First-principles data

Formula & Symmetry & System & Theory & Remark & Result & experimental value \\
\hline
extra K atom on the surface of free-standing pentagonal monolayer PdSe2 & - & - & rev-vdW-DF2 & such values missed their lab check & transition level ε(+1/0) measured from the VBM 0.86 eV; transition level ε(+1/0) measured down from the CBM 0.53 eV; defect level ε(+1/0) with respect to the vacuum level -4.73 eV; transition level ε(0/-1) measured from the VBM 1.56 eV; transition level ε(0/-1) measured down from the CBM -0.17 eV; defect level ε(0/-1) with respect to the vacuum level -4.04 eV & - \\
monoclinic hafnium oxide & P21/c, monoclinic & (H_{i} + W_{Hf}) complex, net spin 2 μB at charge -1 and 1 μB at charge -2, in a metastable form at charge -2 & DD-r2SCAN & - & transition level ε(-1/-2) measured from the VBM 6.16 eV; transition level ε(-1/-2) measured down from the CBM 0.42 eV & - \\
HZO & Pc, monoclinic & (La_{Hf} + C_{O}) complex, an ordered alloy, in its lowest form at each charge & DD-r2SCAN & not checked against measurements & transition level ε(+1/-1) measured from the VBM 3.54 eV; pressure coefficient of ε(+1/-1) − E_V 2 meV/GPa; pressure coefficient of the depth of the (+1/-1) charge transition level below the conduction band edge 12 meV/GPa & - \\
Y_Mo with an adjacent Te vacancy in freestanding single-layer 2H-MoTe2 & - & - & dielectric-dependent range-separated hybrid r2SCAN & such values missed their lab check & transition level ε(-1/-2) measured from the VBM 1.64 eV; transition level ε(-1/-2) measured down from the CBM 0.27 eV; defect level ε(-1/-2) with respect to the vacuum level -3.76 eV & - \\
wurtzite AlN & P63mc & Si on Al's site next to Zr on Al's site, in its lowest form at each charge & HSE06 hybrid DFT & the pair may not be bound; not checked against measurements & transition level ε(+2/+1) measured from the VBM 3.90 eV; pressure coefficient of ε(+2/+1) − E_V 4 meV/GPa; pressure coefficient of the depth of the (+2/+1) charge transition level below the conduction band edge 40 meV/GPa & - \\
an extra Ni atom in amorphous GeSe & - & mean over cells' lowest sites & r2SCAN+rVV10 on r2SCAN geometries & not checked against measurements; a learned potential made the glass; charge or spin leaves the guest in some cells; inside a band & transition level ε(+3/+2) measured from the VBM -0.22 eV & - \\
rhombohedral BaTiO3 & R3m & interstitial Mo & HSE06 hybrid DFT & a lower state may be missing; less sure for a partly filled d or f shell; an unsure finite-size correction; a charge may not be stable; the host's gap is unsure; the guest may have taken a host atom's site; this method missed its lab check & transition level ε(+6/+5) measured from the VBM 2.11 eV; transition level ε(+6/+5) measured down from the CBM 2.04 eV & - \\
Mg3CdTe4 & P-43m & Cr on Cd's site, an ordered alloy & DD-RSH-CAM & spin-orbit coupling matters here, and is left out; less sure for a partly filled d or f shell; this method missed its lab check & transition level ε(0/-1) measured from the VBM 2.51 eV; transition level ε(0/-1) measured down from the CBM 0.84 eV & - \\
P on Cl's site in free-standing monolayer BiOCl & - & - & r2SCAN+rVV10 + SOC & one charge is never the lowest in HSE06 (negative U); such values missed their lab check & transition level ε(-1/-2) measured from the VBM 1.89 eV; transition level ε(-1/-2) measured down from the CBM 0.95 eV; defect level ε(-1/-2) with respect to the vacuum level -5.84 eV & - \\
IGZO & P2/m, monoclinic & (Vac_{In} + Ga_{Zn}) complex, with its cations ordered, on the In site with 6 O neighbours at a mean 2.19 Å, net spin 2 μB at charge 0 and 1 μB at charge -1 & HSE06 hybrid DFT & one charge is never the lowest (negative U); the same atoms are lower as another defect & transition level ε(0/-1) measured from the VBM 0.76 eV; transition level ε(0/-1) measured down from the CBM 2.26 eV & - \\
silicon-I & - & (Zn_{Si} + Bi_{Si}) complex, in its lowest form at each charge & r2SCAN meta-GGA & - & transition level ε(0/-1) measured from the VBM 0.15 eV; pressure coefficient of ε(0/-1) − E_V -3 meV/GPa; pressure coefficient of the depth of the (0/-1) charge transition level below the conduction band edge -15 meV/GPa & - \\
Zn4SeS3 & P-43m, cubic & Cl_{i} defect, an ordered alloy & r2SCAN with HSE06 band edges & a lower state may be missing; the guest may have taken a host atom's site; the host's gap may be too narrow & transition level ε(+1/-1) measured from the VBM 1.53 eV; transition level ε(+1/-1) measured down from the CBM 1.51 eV & - \\
wurtzite beryllium oxide & - & Rh_{Be} defect & r2SCAN with HSE06 band edges & less sure for a partly filled d or f shell; an unsure finite-size correction; the carriers may be the host's own; a charge may not be stable; the host's gap may be too narrow & transition level ε(+3/+2) measured from the VBM 0.53 eV; transition level ε(+3/+2) measured down from the CBM 9.03 eV & - \\
cubic ceria & - & Sr_{Ce} defect & DD-RSH-CAM & r2SCAN misplaces the host's 4f levels & transition level ε(+2/0) measured from the VBM 1.48 eV; transition level ε(+2/0) measured down from the CBM 3.66 eV; transition level ε(0/-2) measured from the VBM 1.71 eV; transition level ε(0/-2) measured down from the CBM 3.42 eV & - \\
excess Ga atom in non-crystalline LaAlO3 & - & mean over cells' lowest sites & HSE06 on r2SCAN geometries & not checked against measurements; a learned potential made the glass & transition level ε(+3/+1) measured from the VBM 3.15 eV & - \\
alpha-Al2O3 & R-3c & Ge on Al's site next to La on Al's site, in its lowest form at each charge & HSE06 hybrid DFT & its two charges lie on unlike sites or axes; not checked against measurements & transition level ε(+1/-1) measured from the VBM 5.67 eV; pressure coefficient of ε(+1/-1) − E_V 31 meV/GPa; pressure coefficient of the depth of the (+1/-1) charge transition level below the conduction band edge 21 meV/GPa & - \\
single Re atom adsorbed on a suspended 2H-MoS2 monolayer & - & - & r2SCAN+rVV10 + SOC & the same atoms are lower as another defect; such values missed their lab check & transition level ε(0/-1) measured from the VBM 1.50 eV; transition level ε(0/-1) measured down from the CBM 0.23 eV; defect level ε(0/-1) with respect to the vacuum level -4.62 eV & - \\
zinc-blende GaAs & F-43m & Rh on Ga's site, in its lowest form at each charge & HSE06 hybrid DFT & the spin is unsure & transition level ε(+1/0) measured from the VBM 0.36 eV; pressure coefficient of ε(+1/0) − E_V 0 meV/GPa; pressure coefficient of the depth of the (+1/0) charge transition level below the conduction band edge 117 meV/GPa & - \\
β-gallium oxide & - & (Fe_{Ga} + Be_{Ga}) complex, in its lowest form at each charge & DD-r2SCAN & not checked against measurements & transition level ε(+1/0) measured from the VBM 1.09 eV; pressure coefficient of ε(+1/0) − E_V 18 meV/GPa; pressure coefficient of the depth of the (+1/0) charge transition level below the conduction band edge 27 meV/GPa & - \\
luzonite-type Ga3AlAs4 & - & Pd_{Al} defect, an ordered alloy & r2SCAN with HSE06 band edges & less sure for a partly filled d or f shell; a charge may not be stable & transition level ε(+2/+1) measured from the VBM 0.02 eV; transition level ε(+2/+1) measured down from the CBM 1.65 eV & - \\
tantalum(V) nitride & Cmcm, orthorhombic & Mn_{Ta} defect, on the 8f site with 6 N neighbours at a mean 2.09 Å & HSE06 hybrid DFT & a lower state may be missing; less sure for a partly filled d or f shell; this method missed its lab check & transition level ε(-1/-2) measured from the VBM 1.38 eV; transition level ε(-1/-2) measured down from the CBM 0.89 eV & - \\
MgZn3Se4 & P-43m, cubic & Rh_{Mg} defect, an ordered alloy & HSE06 hybrid DFT & less sure for a partly filled d or f shell; a charge may not be stable; the host's gap may be too narrow & transition level ε(+2/+1) measured from the VBM 0.07 eV; transition level ε(+2/+1) measured down from the CBM 2.57 eV & - \\
2H-tungsten diselenide & - & Ni_{W} defect & HSE06 hybrid DFT & less sure for a partly filled d or f shell; a charge may not be stable; this method missed its lab check & transition level ε(+1/0) measured from the VBM 0.04 eV & - \\
4H-SiC & P63mc & Mg on Si's site next to Mg on Si's site, on the hexagonal site of Si and the quasi-cubic site of Si, net spin 5 μB at charge +1 and 4 μB at charge 0, in a metastable form at charge 0 & HSE06 hybrid DFT & the spin is unsure & transition level ε(+1/0) measured from the VBM 0.28 eV; transition level ε(+1/0) measured down from the CBM 2.86 eV & - \\
ZrSiO4 & I41/amd & Sn on Si's site & HSE06 hybrid DFT & the host's gap may be too narrow & transition level ε(0/-2) measured from the VBM 5.31 eV; transition level ε(0/-2) measured down from the CBM 1.15 eV & - \\
baddeleyite (zirconia) & - & Mg_{Zr} defect, net spin 2 μB at charge +2 and 1 μB at charge +1 & DD-r2SCAN & the same atoms are lower as another defect; the host itself traps this carrier about as well & transition level ε(+2/+1) measured from the VBM 0.66 eV; transition level ε(+2/+1) measured down from the CBM 5.35 eV & - \\
C-type lanthanum oxide & - & N_{i} defect & r2SCAN with HSE06 band edges & a lower state may be missing; r2SCAN misplaces the host's 4f levels; the host's gap may be too narrow & transition level ε(+3/+2) measured from the VBM 0.93 eV; transition level ε(+3/+2) measured down from the CBM 3.99 eV; transition level ε(+2/0) measured from the VBM 1.88 eV; transition level ε(+2/0) measured down from the CBM 3.05 eV; transition level ε(0/-1) measured from the VBM 2.57 eV; transition level ε(0/-1) measured down from the CBM 2.35 eV & - \\
cubic Y2O3 & Ia-3 & Ge on Y's site next to Zr on Y's site, in its lowest form at each charge & r2SCAN meta-GGA & its two charges lie on unlike sites or axes; not checked against measurements & transition level ε(0/-1) measured from the VBM 4.00 eV; pressure coefficient of ε(0/-1) − E_V 27 meV/GPa; pressure coefficient of the depth of the (0/-1) charge transition level below the conduction band edge 0 meV/GPa & - \\
sphalerite (zinc sulfide) & - & Ni_{Zn} defect, net spin 2 μB at charge 0 and 1 μB at charge -1 & HSE06 hybrid DFT & - & transition level ε(0/-1) measured from the VBM 2.31 eV; transition level ε(0/-1) measured down from the CBM 1.06 eV & ZnS (phase not stated): defect level above the valence band 2.48 eV (for Ni, single acceptor (0/-)) \\
substitutional defect Pb_Sn in an unsupported 1T-SnSe2 sheet one monolayer thick & - & - & rev-vdW-DF2 & such values missed their lab check & transition level ε(0/-1) measured from the VBM 0.74 eV; transition level ε(0/-1) measured down from the CBM -0.02 eV; defect level ε(0/-1) with respect to the vacuum level -5.44 eV; transition level ε(-1/-2) measured from the VBM 1.27 eV; transition level ε(-1/-2) measured down from the CBM -0.55 eV; defect level ε(-1/-2) with respect to the vacuum level -4.91 eV & - \\
zinc-blende indium phosphide & - & (P_{In} + P_{In}) complex, in its lowest form at each charge & HSE06 hybrid DFT & - & transition level ε(+2/0) measured from the VBM 1.13 eV; pressure coefficient of ε(+2/0) − E_V 8 meV/GPa; pressure coefficient of the depth of the (+2/0) charge transition level below the conduction band edge 80 meV/GPa & - \\
W on Hf's site beside a vacancy of S in free-standing monolayer 1T-HfS2 & - & - & HSE06 hybrid DFT & such values missed their lab check & transition level ε(+2/+1) measured from the VBM 0.81 eV; transition level ε(+2/+1) measured down from the CBM 1.38 eV; defect level ε(+2/+1) with respect to the vacuum level -6.25 eV; transition level ε(+1/0) measured from the VBM 1.75 eV; transition level ε(+1/0) measured down from the CBM 0.43 eV; defect level ε(+1/0) with respect to the vacuum level -5.31 eV & - \\